First-principles data

Q: What does DFT-HSE06 give for Au2Rb4O (P-1)?
A: The calculated maximum bandgap in the neighbourhood of the Fermi energy is 1.519 eV and the calculated gap between the highest occupied and lowest unoccupied levels is 1.519 eV.

Task: estimate the CAM-B3LYP result for WO3 (tungsten trioxide) (P-421m).
Answer: calculated maximum bandgap in the neighbourhood of the Fermi energy 5.460 eV and calculated gap between the highest occupied and lowest unoccupied levels 5.460 eV
Measurements on WO3 (P21/c) find a band gap of 2.6 eV (bulk).

Task: estimate the DSH result for an aluminum substitutional on vanadium (Al_V) in V2CaO5 (Pmmn) (1 of 8 replaced) (remark: doubtful).
Answer: calculated maximum bandgap in the neighbourhood of the Fermi energy 3.716 eV

Q: What does GW (G0W0@r2SCAN) give for a tin substitutional on germanium (Sn_Ge) (site 1 of 6) in GeS2 (germanium disulfide) (Pc) (1 of 12 replaced)?
A: The calculated maximum bandgap in the neighbourhood of the Fermi energy is 4.154 eV and the calculated gap between the highest occupied and lowest unoccupied levels is 4.154 eV.
Measurements on undoped GeS2 (amorphous) find an optical gap of 3.07 eV (298 K, Tauc gap).

Task: estimate the PBEsol+U result for ZnCdMgO3 (P63mc).
Answer: calculated maximum bandgap in the neighbourhood of the Fermi energy 0.719 eV and calculated gap between the highest occupied and lowest unoccupied levels 0.719 eV

Q: What does DFT-HSE06 give for a copper substitutional on tin (Cu_Sn) in ZrSnCl6 (R-3) (1 of 4 replaced) (remark: doubtful: the cells may differ in a second way, such as a distortion that only some of them made, so their differences needn't come from the stated change)?
A: The calculated maximum bandgap in the neighbourhood of the Fermi energy is 2.159 eV and the calculated gap between the highest occupied and lowest unoccupied levels is 2.159 eV.

Q: What does DFT-PBEsol give for a neutral nitrogen vacancy (V_N) (site 6 of 6) in Al5InN6 (P3m1) (calculated in a cell of 48 atoms) (remark: doubtful)?
A: The calculated maximum bandgap in the neighbourhood of the Fermi energy is 1.859 eV.

Task: estimate the DFT-PBEsol result for Ga4In2N5As (P3).
Answer: calculated maximum bandgap in the neighbourhood of the Fermi energy 0.706 eV and calculated gap between the highest occupied and lowest unoccupied levels 0.706 eV